(110)-oriented rock-salt titanium nitride surface in Fm-3m, 10.5-Å-thick slab
functional: BLYP
remark: doubtful: it includes the strain energy of another functional's geometry
surface energy: 2.24 J/m2

FeNbO4 (iron(III) niobate) in Cmmm, (100) surface plane, 6.5-Å-thick slab
functional: DFT-PBEsol
remark: not the ground state
surface energy: 0.96 J/m2